Relaxed structures from a DFT study of these cases:
- La on Si's site with added H near the interface of nitrided SiO2 on the polar faces of 4H-SiC
- La on Si's site near the interface of nitrided SiO2 on the polar faces of 4H-SiC

They can include metastable forms and reference structures, such as a clean host or a free molecule. Learned potentials proposed many of the starting structures, and made any amorphous part.

A periodic cell (C83H4LaN13O62Si121, charge +4), relaxed in r2SCAN:
284
Lattice="11.0972 0 0 -0.4268 11.089 0 -0.4669 -0.38 26.8402" pbc="T T T"
C 7.965 0.713 0.518
C 3.245 7.258 0.628
C 0.216 7.924 0.631
C 1.998 2.064 0.705
C 6.299 6.518 0.726
C 10.104 2.949 0.773
C 1.188 5.05 0.842
N 5.384 9.584 0.85
N 4.981 1.386 0.905
N 7.065 3.618 0.949
N 8.366 8.795 0.877
N 2.433 10.27 0.93
N 10.523 10.979 0.886
N 4.161 4.281 0.961
N 9.217 5.836 0.991
Si 7.087 10.033 1.215
Si 1.553 0.346 1.335
Si 9.697 1.153 1.273
Si 6.658 1.909 1.313
Si 3.727 2.586 1.337
Si 5.012 7.896 1.27
Si 1.981 8.605 1.32
Si 10.027 9.318 1.271
Si 4.123 10.783 1.338
Si 0.735 3.326 1.403
Si 8.747 4.138 1.398
Si 5.806 4.771 1.413
Si 2.912 5.489 1.409
Si -0.183 6.231 1.438
Si 8.034 7.093 1.389
C 1.559 0.381 3.232
C 9.664 1.137 3.187
C 6.688 1.862 3.213
C 3.691 2.594 3.242
C 4.963 7.775 3.172
C 1.981 8.493 3.198
C 10.113 9.233 3.187
C 7.107 10.031 3.158
C 4.124 10.741 3.233
C 0.721 3.337 3.275
C 8.805 4.094 3.271
C 5.829 4.834 3.282
C 2.857 5.564 3.276
C -0.143 6.288 3.289
C 7.946 7.06 3.262
Si 6.678 8.311 3.845
Si 8.807 10.5 3.814
Si 6.256 0.154 3.855
Si 3.265 0.878 3.873
Si 0.275 1.612 3.859
Si 8.377 2.364 3.857
Si 5.404 3.094 3.873
Si 2.429 3.829 3.892
Si 10.518 4.561 3.894
Si 7.528 5.328 3.9
Si 4.555 6.064 3.889
Si 1.565 6.782 3.885
Si 9.666 7.532 3.879
Si 3.693 9.027 3.855
Si 0.699 9.756 3.854
C 8.811 10.478 5.722
C 6.26 0.142 5.76
C 3.269 0.874 5.771
C 0.276 1.608 5.754
C 8.383 2.359 5.75
C 5.417 3.098 5.764
C 2.427 3.837 5.779
C 10.52 4.573 5.775
C 7.531 5.325 5.784
C 4.555 6.066 5.782
C 1.562 6.788 5.778
C 9.659 7.524 5.762
C 6.668 8.284 5.757
C 3.689 9.008 5.759
C 0.705 9.732 5.752
Si 9.656 1.12 6.344
Si 1.563 0.373 6.374
Si 6.687 1.863 6.396
Si 3.72 2.605 6.374
Si 0.71 3.343 6.368
Si 8.809 4.086 6.385
Si 5.832 4.824 6.404
Si 2.853 5.562 6.402
Si -0.15 6.297 6.391
Si 7.952 7.043 6.399
Si 4.971 7.783 6.41
Si 1.986 8.505 6.4
Si 10.086 9.238 6.363
Si 7.105 9.997 6.389
Si 4.128 10.733 6.391
C 9.637 1.124 8.22
C 0.701 3.353 8.249
C 10.078 9.232 8.245
C 1.541 0.365 8.281
C 6.683 1.867 8.299
C 3.732 2.612 8.251
C 8.805 4.09 8.267
C 5.829 4.825 8.301
C 2.853 5.563 8.297
C -0.156 6.307 8.28
C 7.953 7.041 8.298
C 4.967 7.783 8.311
C 1.98 8.505 8.295
C 7.105 9.996 8.295
C 4.129 10.736 8.288
Si 2.019 2.118 8.793
Si 10.076 2.842 8.838
Si 10.449 10.963 8.799
Si 7.958 0.631 8.919
Si 4.978 1.369 8.921
Si 7.112 3.595 8.926
Si 4.131 4.333 8.93
Si 1.141 5.093 8.886
Si 9.243 5.805 8.922
Si 6.249 6.547 8.94
Si 0.269 8.022 8.924
Si 8.381 8.758 8.926
Si 5.399 9.499 8.946
Si 2.432 10.218 8.923
Si 3.264 7.284 8.956
H 0.369 10.773 10.541
C 2.125 2.35 10.599
C 10.09 2.838 10.706
C 10.389 10.888 10.686
C 7.992 0.632 10.837
C 4.986 1.371 10.847
C 7.129 3.597 10.83
C 1.146 5.129 10.781
C 9.253 5.801 10.831
C 6.254 6.55 10.843
C 0.261 8.024 10.847
C 8.374 8.749 10.838
C 2.521 10.137 10.777
C 4.159 4.373 10.86
C 3.263 7.272 10.876
C 5.421 9.487 10.867
Si 0.693 3.386 11.189
Si 9.703 1.16 11.431
Si 8.849 4.07 11.439
Si 6.706 1.877 11.46
Si 3.791 2.676 11.477
Si 5.875 4.839 11.494
Si 2.834 5.558 11.514
Si -0.152 6.296 11.497
Si 7.961 7.034 11.454
Si 4.97 7.755 11.517
Si 1.961 8.496 11.501
Si 10.059 9.215 11.481
Si 7.118 9.997 11.481
Si 4.16 10.718 11.485
La 1.761 0.683 12.103
C 0.751 3.202 12.947
C 6.686 1.883 13.332
C 7.983 7.056 13.32
C 9.76 1.155 13.351
C 8.899 4.048 13.357
C 5.888 4.83 13.4
C 2.809 5.512 13.442
C -0.139 6.253 13.439
C 4.948 7.73 13.438
C 1.935 8.526 13.41
C 10.122 9.318 13.416
C 7.098 10.012 13.371
C 4.074 10.739 13.442
C 3.648 2.571 13.458
Si 8.413 2.356 13.94
Si -0.395 4.409 13.907
Si 7.648 5.327 13.95
Si 6.264 0.175 14.011
Si 5.451 3.133 14.05
Si 2.204 3.766 13.95
Si 9.656 7.57 14.003
Si 6.683 8.261 14.008
Si 3.659 8.973 13.994
Si 8.802 10.54 13.979
Si 4.543 5.966 14.084
Si 1.542 6.727 14.126
Si 0.256 1.902 14.241
Si 0.674 9.671 14.304
C 1.523 0.449 14.362
Si 3.405 0.905 14.383
C 0.688 3.471 15.273
H 6.697 8.256 15.487
O 8.481 2.179 15.572
O 7.925 5.425 15.557
O 3.449 8.905 15.61
O 8.634 10.728 15.612
N 6.397 0.434 15.744
O 4.535 5.676 15.711
N 9.491 7.74 15.709
N 5.478 3.146 15.794
O 3.8 1.017 15.93
N 1.606 6.725 15.898
N 0.724 9.297 15.986
Si 8.026 0.751 16.25
H 0.666 3.514 16.358
Si 2.154 8.324 16.409
Si 5.266 1.54 16.459
Si 8.958 6.278 16.473
O 10.323 5.394 16.718
Si 5.024 4.527 16.784
Si 10.425 8.689 16.832
Si 0.58 6.174 17.239
O 7.998 0.891 17.817
O 3.907 3.916 17.822
O 6.113 5.207 17.76
O 8.221 6.761 17.786
O -0.008 7.586 17.814
O 2.655 8.231 17.904
O 9.703 9.632 17.91
O 5.157 1.648 18.061
O 1.154 5.568 18.64
Si 6.873 6.374 18.585
O 5.972 7.71 18.701
O 0.337 0.593 18.798
Si 4.056 2.622 18.816
O 2.633 1.876 18.921
Si 7.655 0.421 19.334
O 2.083 10.32 19.309
O 6.073 10.362 19.347
Si 10.026 10.466 19.265
Si 2.512 8.771 19.42
Si 1.787 0.664 19.536
Si 5.574 8.861 19.775
O 9.051 -0.165 19.857
O 7.436 5.835 19.985
Si 0.695 6.315 20.062
O 1.469 7.761 20.149
O 3.988 8.78 20.059
O 7.405 1.772 20.173
O 10.156 6.207 20.152
O 4.588 2.939 20.289
O -0.358 9.777 20.579
Si 8.811 5.538 20.794
O 8.928 3.917 20.914
O 1.493 0.805 21.137
O 6.296 8.451 21.154
Si 7.923 2.733 21.387
O 1.207 5.561 21.408
Si 5.125 2.661 21.786
Si 0.239 10.66 21.827
O 6.556 3.397 21.97
O 5.39 1.094 22.136
O 7.606 10.45 22.189
O 8.589 6.183 22.254
O 8.67 1.857 22.53
Si 6.617 9.228 22.517
O 10.562 0.074 22.761
O 3.997 3.15 22.82
O 1.269 9.883 22.813
Si 9.007 0.347 23.004
Si 1.308 5.758 22.997
O 5.285 9.815 23.215
O 2.364 6.916 23.419
Si 5.26 0.243 23.505
Si 7.729 6.655 23.51
O 7.318 8.2 23.51
O 1.827 4.385 23.642
O 6.403 5.731 23.68
O -0.081 6.154 23.723
O 3.712 0.221 23.903
Si 3.191 3.671 24.094
Si 2.023 10.359 24.165
O 8.668 0.039 24.584
O 6.141 0.865 24.744
Si 5.297 5.873 24.823
O 8.642 6.575 24.837
O 4.575 7.328 24.752
Si 2.983 7.545 24.75
O 4.2 4.698 24.851
O 2.533 9.053 24.966
O 1.485 0.128 25.135
O 2.66 2.532 25.117
Si 10.124 6.052 25.051
O -0.063 2.176 25.192
O 8.241 2.4 25.338
Si 7.597 0.882 25.465
O 9.978 4.489 25.459
Si 1.408 1.655 25.66
Si 9.717 2.922 25.784
O 2.501 6.692 26.112
O -0.263 7.181 26.099
O 6.142 5.908 26.214
H 0.773 4.662 26.592

A periodic cell (C83H4LaN13O62Si121, charge +4), relaxed in r2SCAN:
284
Lattice="11.0972 0 0 -0.4268 11.089 0 -0.4669 -0.38 26.8402" pbc="T T T"
C 7.985 0.727 0.53
C 3.26 7.266 0.625
C 0.234 7.936 0.632
C 2.018 2.078 0.71
C 6.315 6.529 0.722
C 10.122 2.962 0.78
C 1.206 5.061 0.848
N 5.003 1.401 0.913
N 8.39 8.811 0.885
N 5.406 9.6 0.858
N 2.456 10.287 0.939
N 10.545 10.995 0.897
N 7.085 3.632 0.953
N 4.181 4.293 0.963
N 9.236 5.85 0.994
Si 7.111 10.05 1.225
Si 1.575 0.363 1.345
Si 9.718 1.168 1.284
Si 6.681 1.924 1.322
Si 3.747 2.599 1.34
Si 5.033 7.912 1.27
Si 2.002 8.623 1.324
Si 10.051 9.335 1.282
Si 4.146 10.8 1.346
Si 0.753 3.338 1.409
Si 8.766 4.151 1.403
Si 5.826 4.784 1.416
Si 2.931 5.5 1.41
Si -0.165 6.245 1.442
Si 8.056 7.11 1.39
C 1.582 0.399 3.245
C 9.69 1.154 3.202
C 6.714 1.878 3.221
C 3.714 2.609 3.248
C 4.985 7.791 3.171
C 2 8.512 3.204
C 10.138 9.254 3.199
C 7.132 10.049 3.167
C 4.147 10.758 3.242
C 0.74 3.352 3.284
C 8.825 4.11 3.275
C 5.851 4.851 3.283
C 2.878 5.58 3.275
C -0.124 6.308 3.291
C 7.97 7.078 3.264
Si 6.702 8.328 3.848
Si 8.835 10.518 3.829
Si 6.283 0.17 3.86
Si 3.287 0.894 3.882
Si 0.301 1.626 3.876
Si 8.404 2.379 3.869
Si 5.43 3.111 3.873
Si 2.45 3.846 3.891
Si 10.536 4.582 3.894
Si 7.551 5.347 3.901
Si 4.577 6.079 3.886
Si 1.586 6.797 3.881
Si 9.69 7.556 3.887
Si 3.717 9.041 3.855
Si 0.724 9.777 3.87
C 8.841 10.5 5.738
C 6.289 0.16 5.763
C 3.296 0.892 5.789
C 0.309 1.624 5.785
C 8.414 2.375 5.766
C 5.448 3.119 5.76
C 2.448 3.854 5.775
C 10.535 4.6 5.771
C 7.556 5.35 5.784
C 4.577 6.084 5.778
C 1.582 6.802 5.772
C 9.685 7.56 5.773
C 6.692 8.305 5.759
C 3.713 9.021 5.758
C 0.735 9.761 5.781
Si 1.594 0.396 6.415
Si 9.687 1.134 6.378
Si 6.714 1.881 6.399
Si 3.751 2.63 6.36
Si 0.723 3.377 6.357
Si 8.829 4.108 6.389
Si 5.859 4.847 6.401
Si 2.875 5.579 6.396
Si -0.134 6.324 6.392
Si 7.979 7.068 6.406
Si 4.997 7.797 6.408
Si 2.01 8.511 6.391
Si 10.116 9.272 6.397
Si 7.137 10.016 6.395
Si 4.162 10.746 6.381
C 3.776 2.647 8.233
C 0.699 3.406 8.229
C 9.679 1.137 8.255
C 6.703 1.884 8.299
C 8.819 4.116 8.267
C 5.858 4.852 8.293
C 2.873 5.575 8.286
C -0.145 6.341 8.276
C 7.983 7.072 8.303
C 4.995 7.793 8.308
C 2.003 8.488 8.284
C 10.123 9.277 8.286
C 7.144 10.014 8.297
C 4.177 10.738 8.279
C 1.613 0.405 8.396
Si 2.05 2.241 8.746
Si 10.079 2.867 8.849
Si 10.914 -0.098 8.943
Si 7.982 0.651 8.937
Si 4.998 1.383 8.911
Si 7.128 3.615 8.927
Si 4.166 4.367 8.921
Si 1.151 5.143 8.883
Si 9.26 5.828 8.93
Si 6.284 6.567 8.942
Si 0.284 8.044 8.947
Si 8.422 8.787 8.949
Si 5.452 9.501 8.937
Si 2.51 10.164 8.867
Si 3.298 7.277 8.957
C 2.135 2.663 10.546
C 10.071 2.868 10.706
C 10.797 -0.117 10.792
C 7.95 0.663 10.841
C 4.926 1.366 10.829
C 7.12 3.609 10.827
C 4.193 4.41 10.84
C 1.134 5.218 10.765
C 9.256 5.821 10.838
C 6.288 6.565 10.842
C 5.474 9.467 10.846
C 2.708 9.893 10.761
C 3.303 7.237 10.873
C 0.27 8.057 10.867
C 8.416 8.775 10.853
Si 0.644 3.498 11.182
La 1.932 0.609 11.254
Si 8.84 4.085 11.448
Si 9.679 1.176 11.463
Si 6.676 1.893 11.46
Si 3.797 2.751 11.491
Si 5.897 4.863 11.498
Si 2.839 5.551 11.514
Si -0.164 6.337 11.517
Si 7.985 7.061 11.467
Si 4.998 7.744 11.521
Si 1.981 8.389 11.55
Si 10.105 9.305 11.527
Si 7.158 10.015 11.487
Si 4.256 10.68 11.511
C 0.73 3.257 12.899
H 0.96 0.13 13.081
C 6.652 1.888 13.322
C 7.98 7.059 13.33
C 9.704 1.18 13.369
C 3.637 2.593 13.382
C 8.88 4.052 13.363
C 5.885 4.831 13.4
C 2.81 5.498 13.439
C 4.956 7.724 13.437
C 1.939 8.482 13.432
C 7.098 10.017 13.369
C 4.095 10.704 13.39
C -0.149 6.254 13.455
C 10.109 9.311 13.459
Si 2.183 3.749 13.92
Si -0.404 4.399 13.911
Si 6.248 0.169 13.996
C 1.476 0.394 14.01
Si 8.376 2.365 13.957
Si 5.416 3.133 14.031
Si 7.64 5.331 13.957
Si 9.647 7.573 14.024
Si 6.686 8.267 14.012
Si 3.66 8.954 13.995
Si 8.791 10.557 14.006
Si 3.325 0.883 14.13
Si 0.27 1.885 14.09
Si 4.54 5.961 14.088
Si 1.541 6.701 14.144
Si 0.676 9.647 14.319
C 0.702 3.394 15.234
H 6.692 8.27 15.491
O 8.376 2.199 15.589
O 7.912 5.42 15.564
O 3.455 8.889 15.61
O 8.56 10.75 15.629
N 6.309 0.42 15.721
O 3.665 0.986 15.714
O 4.535 5.679 15.714
N 9.483 7.723 15.729
N 5.372 3.119 15.77
N 1.618 6.695 15.909
N 0.734 9.283 15.997
Si 7.931 0.762 16.253
H 0.687 3.403 16.321
Si 5.096 1.488 16.364
Si 2.153 8.308 16.409
Si 8.955 6.258 16.485
O 10.323 5.366 16.71
Si 4.986 4.506 16.781
Si 10.44 8.666 16.836
Si 0.584 6.143 17.237
O 7.908 0.879 17.82
O 3.87 3.911 17.829
O 6.091 5.17 17.759
O 8.206 6.721 17.8
O -0.006 7.552 17.817
O 2.653 8.228 17.907
O 9.703 9.595 17.915
O 4.968 1.554 17.966
O 1.149 5.542 18.644
Si 6.849 6.339 18.588
O 5.945 7.674 18.72
O 0.279 0.577 18.822
Si 3.979 2.587 18.786
O 2.531 1.901 18.931
Si 7.606 0.387 19.332
O 2.049 10.32 19.309
Si 9.989 10.432 19.273
Si 2.483 8.767 19.419
O 6.02 10.335 19.357
Si 1.734 0.656 19.544
O 8.998 -0.223 19.838
Si 5.537 8.831 19.786
O 7.413 5.808 19.995
O 10.14 6.176 20.145
Si 0.679 6.301 20.054
O 1.436 7.755 20.142
O 3.951 8.761 20.076
O 7.377 1.736 20.181
O 4.577 2.85 20.248
O -0.395 9.761 20.6
Si 8.796 5.511 20.79
O 8.908 3.889 20.909
O 1.465 0.789 21.149
O 6.259 8.436 21.171
Si 7.895 2.712 21.38
O 1.198 5.559 21.407
Si 5.101 2.629 21.758
Si 0.214 10.646 21.839
O 6.522 3.384 21.944
O 5.382 1.076 22.153
O 7.594 10.433 22.193
O 8.595 6.158 22.255
O 8.636 1.845 22.537
Si 6.604 9.213 22.526
O 10.543 0.072 22.775
O 3.966 3.143 22.778
O 1.249 9.877 22.83
Si 8.986 0.337 23.007
Si 1.308 5.759 22.992
O 5.29 9.807 23.253
O 2.372 6.911 23.413
Si 5.258 0.236 23.527
Si 7.739 6.641 23.507
O 7.32 8.183 23.507
O 1.822 4.387 23.646
O 6.417 5.713 23.683
O -0.073 6.167 23.728
O 3.708 0.209 23.919
Si 3.19 3.664 24.072
Si 2.016 10.352 24.174
O 8.654 0.032 24.59
O 4.582 7.317 24.745
Si 2.991 7.54 24.743
O 6.136 0.874 24.764
O 4.21 4.682 24.828
Si 5.302 5.861 24.816
O 8.65 6.574 24.84
O 2.53 9.043 24.973
O 2.669 2.527 25.105
Si 10.133 6.058 25.054
O 1.486 0.123 25.154
O -0.053 2.178 25.199
O 8.254 2.402 25.346
Si 7.599 0.889 25.473
O 9.995 4.494 25.466
Si 1.419 1.657 25.663
Si 9.73 2.927 25.788
O 2.52 6.689 26.114
O -0.253 7.194 26.103
O 6.143 5.905 26.213
H 0.787 4.669 26.597

A periodic cell (C83H4LaN13O62Si121, charge +2), relaxed in r2SCAN:
284
Lattice="11.0972 0 0 -0.4268 11.089 0 -0.4669 -0.38 26.8402" pbc="T T T"
C 7.976 0.713 0.532
C 2.01 2.068 0.715
C 6.327 6.528 0.744
C 3.272 7.293 0.678
C 0.2 7.958 0.671
C 10.117 2.951 0.787
N 4.992 1.388 0.912
C 1.203 5.067 0.854
N 8.364 8.799 0.879
N 5.393 9.58 0.857
N 2.438 10.263 0.937
N 10.531 10.983 0.891
N 7.08 3.62 0.958
N 4.179 4.293 0.966
N 9.237 5.838 0.998
Si 7.092 10.023 1.234
Si 1.563 0.337 1.347
Si 9.715 1.149 1.291
Si 6.669 1.913 1.327
Si 3.743 2.597 1.346
Si 5.016 7.87 1.264
Si 1.981 8.568 1.319
Si 10.034 9.303 1.277
Si 4.127 10.772 1.345
Si 0.749 3.341 1.413
Si 8.762 4.147 1.41
Si 5.827 4.787 1.418
Si 2.931 5.521 1.413
Si -0.169 6.259 1.447
Si 8.037 7.09 1.389
C 1.565 0.388 3.242
C 9.671 1.146 3.203
C 6.697 1.868 3.225
C 4.98 7.785 3.185
C 1.982 8.507 3.22
C 10.114 9.25 3.199
C 7.115 10.04 3.171
C 4.13 10.745 3.241
C 3.701 2.601 3.25
C 0.731 3.345 3.284
C 8.816 4.101 3.283
C 5.843 4.841 3.289
C 2.87 5.574 3.283
C -0.132 6.299 3.301
C 7.965 7.07 3.268
Si 6.686 8.312 3.842
Si 3.699 9.019 3.848
Si 8.822 10.499 3.824
Si 6.266 0.154 3.857
Si 3.273 0.88 3.874
Si 0.287 1.615 3.866
Si 8.391 2.368 3.865
Si 5.417 3.102 3.875
Si 2.441 3.84 3.893
Si 10.53 4.574 3.898
Si 7.542 5.341 3.902
Si 4.571 6.075 3.887
Si 1.578 6.795 3.886
Si 9.676 7.547 3.881
Si 0.708 9.753 3.855
C 8.82 10.492 5.738
C 6.267 0.152 5.766
C 3.277 0.883 5.781
C 0.288 1.618 5.769
C 8.393 2.368 5.765
C 5.426 3.108 5.768
C 2.435 3.846 5.782
C 10.528 4.585 5.782
C 7.542 5.338 5.791
C 4.568 6.077 5.784
C 1.572 6.797 5.781
C 9.67 7.544 5.77
C 6.68 8.296 5.762
C 3.699 9.015 5.762
C 0.714 9.748 5.767
Si 1.567 0.383 6.381
Si 9.667 1.127 6.357
Si 6.693 1.873 6.394
Si 3.727 2.615 6.372
Si 0.716 3.356 6.369
Si 8.816 4.098 6.384
Si 5.839 4.836 6.401
Si 2.865 5.574 6.39
Si -0.146 6.317 6.381
Si 7.963 7.061 6.396
Si 4.981 7.797 6.402
Si 1.995 8.516 6.393
Si 10.097 9.26 6.374
Si 7.115 10.011 6.387
Si 4.137 10.741 6.386
C 9.657 1.128 8.238
C 3.742 2.621 8.249
C 1.569 0.378 8.308
C 6.688 1.876 8.303
C 0.708 3.371 8.255
C 8.81 4.102 8.272
C 5.836 4.836 8.304
C 2.87 5.574 8.284
C -0.154 6.329 8.271
C 7.963 7.055 8.303
C 4.979 7.793 8.312
C 1.991 8.51 8.292
C 10.095 9.254 8.265
C 7.115 10.007 8.301
C 4.141 10.741 8.287
Si 2.035 2.141 8.808
Si 10.076 2.85 8.831
Si 1.15 5.13 8.848
Si 10.917 -0.109 8.864
Si 7.966 0.644 8.917
Si 4.98 1.376 8.918
Si 7.114 3.605 8.921
Si 4.135 4.337 8.925
Si 9.25 5.819 8.913
Si 6.257 6.559 8.932
Si 3.276 7.291 8.941
Si 0.277 8.042 8.918
Si 8.395 8.778 8.922
Si 5.409 9.51 8.941
Si 2.447 10.22 8.91
C 2.097 2.332 10.611
C 10.086 2.85 10.708
C 1.154 5.198 10.727
C 10.305 10.928 10.702
C 7.941 0.651 10.845
C 4.966 1.373 10.848
C 7.124 3.606 10.832
C 9.256 5.812 10.832
C 6.258 6.555 10.842
C 8.379 8.767 10.84
C 2.569 10.089 10.761
C 4.15 4.354 10.862
C 3.28 7.264 10.87
C 0.267 8.047 10.851
C 5.424 9.491 10.869
Si 0.721 3.448 11.062
Si 9.65 1.163 11.415
Si 8.846 4.079 11.428
Si 7.967 7.04 11.45
Si 6.673 1.894 11.458
Si 3.726 2.637 11.473
Si 5.864 4.837 11.485
Si 2.84 5.555 11.489
Si -0.149 6.317 11.482
Si 4.978 7.76 11.507
Si 1.981 8.469 11.493
Si 10.073 9.25 11.473
Si 7.113 10.006 11.476
Si 4.161 10.726 11.492
La 1.537 0.449 11.895
C 0.739 3.446 12.826
H 0.218 2.47 12.891
C 6.675 1.889 13.336
C 7.981 7.061 13.32
C 9.757 1.159 13.382
C 3.636 2.573 13.445
C 8.883 4.053 13.356
C 5.879 4.832 13.396
C 2.797 5.505 13.434
C -0.15 6.278 13.445
C 4.946 7.727 13.434
C 1.939 8.518 13.411
C 10.126 9.327 13.425
C 7.094 10.015 13.373
C 4.076 10.732 13.439
Si 8.402 2.365 13.949
Si 2.203 3.745 13.915
Si 10.669 4.447 13.898
Si 7.633 5.331 13.941
Si 6.25 0.174 14.004
Si 5.425 3.135 14.036
Si 9.654 7.584 13.999
Si 6.677 8.261 14.001
Si 3.661 8.973 13.99
Si 8.794 10.53 13.98
Si 4.534 5.965 14.073
Si 1.539 6.724 14.121
C 1.538 0.424 14.337
Si 3.348 0.898 14.318
Si 0.69 9.677 14.316
Si 0.257 1.677 14.469
C 0.667 3.405 15.2
H 6.692 8.257 15.481
O 8.477 2.186 15.587
O 7.914 5.422 15.553
O 3.455 8.877 15.61
O 8.631 10.735 15.619
N 6.391 0.432 15.739
O 4.528 5.677 15.706
N 9.484 7.733 15.711
N 5.468 3.147 15.785
O 3.795 1.02 15.87
N 1.611 6.689 15.9
N 0.732 9.26 15.992
Si 8.009 0.751 16.247
H 0.657 3.458 16.288
Si 5.239 1.534 16.425
Si 2.155 8.294 16.399
Si 8.956 6.268 16.463
O 10.321 5.373 16.701
Si 5.013 4.52 16.77
Si 10.438 8.665 16.827
Si 0.58 6.15 17.234
O 7.995 0.885 17.815
O 3.898 3.911 17.816
O 6.097 5.201 17.756
O 8.222 6.736 17.785
O -0.019 7.553 17.817
O 2.656 8.194 17.899
O 9.716 9.608 17.912
O 5.134 1.631 18.032
O 1.14 5.545 18.645
Si 6.867 6.363 18.578
O 5.971 7.704 18.699
O 0.316 0.587 18.795
Si 4.042 2.604 18.794
O 2.613 1.861 18.887
Si 7.644 0.406 19.325
O 2.063 10.302 19.275
O 6.056 10.355 19.333
Si 10.019 10.448 19.265
Si 2.5 8.753 19.404
Si 1.777 0.649 19.516
O 9.034 -0.198 19.842
Si 5.564 8.853 19.772
O 7.423 5.821 19.979
O 3.976 8.775 20.048
O 10.14 6.19 20.145
Si 0.68 6.301 20.066
O 1.454 7.752 20.138
O 7.397 1.754 20.166
O 4.565 2.898 20.275
O -0.361 9.779 20.585
Si 8.796 5.523 20.794
O 8.912 3.898 20.898
O 1.504 0.798 21.117
O 6.287 8.455 21.149
Si 7.901 2.722 21.381
O 1.187 5.569 21.421
Si 5.102 2.651 21.781
Si 0.241 10.669 21.831
O 6.531 3.401 21.938
O 5.398 1.094 22.146
O 8.571 6.162 22.247
O 7.626 10.43 22.184
O 8.634 1.849 22.53
Si 6.624 9.218 22.52
O 10.559 0.112 22.741
O 3.966 3.146 22.797
O 1.265 9.897 22.816
Si 8.999 0.345 23.011
Si 1.284 5.766 23.02
O 5.301 9.82 23.215
O 2.341 6.918 23.435
Si 5.27 0.243 23.52
Si 7.717 6.625 23.516
O 7.323 8.178 23.494
O 1.808 4.379 23.634
O 6.384 5.716 23.667
O -0.113 6.148 23.727
O 3.718 0.221 23.894
Si 3.176 3.672 24.089
Si 2.032 10.356 24.175
O 8.664 0.027 24.583
O 4.576 7.327 24.706
O 6.154 0.863 24.751
O 4.195 4.69 24.826
Si 5.289 5.873 24.832
O 8.621 6.54 24.835
Si 2.978 7.525 24.781
O 2.553 9.053 24.952
O 1.492 0.13 25.135
O 2.657 2.525 25.104
Si 10.116 6.061 25.087
O -0.06 2.167 25.2
O 8.258 2.385 25.342
Si 7.607 0.874 25.493
O 9.982 4.48 25.458
Si 1.411 1.654 25.679
Si 9.727 2.921 25.804
O 2.509 6.696 26.115
O -0.288 7.16 26.11
O 6.139 5.888 26.204
H 0.784 4.688 26.604
